crystal, case, theory, remark, E_vac − E_VBM [eV]
Ga3As3H2, 2D form, HSE06@PBE, doubtful, 4.09